AsTeCl, sheet | GGA-PBEsol | computed band gap Eg: 1.74 eV